[DFT-r2SCAN] Mg impurity in the Σ = 7 (0001) twist grain boundary of hcp ruthenium, taking the place of ruthenium atoms, 0.75 solute atoms per square nanometre: shortest Mg-Ru distance = 2.60 Å, Bader charge of the Mg solute = 1.59 e, expansion normal to the boundary, relative to the clean one = 0.01 Å